First-principles data

Calculations on a Sr2AuIn3(0 1 0) slab in Cm, monoclinic (4.9 Å film) with r2SCAN yield a surface energy of 0.75 J/m2.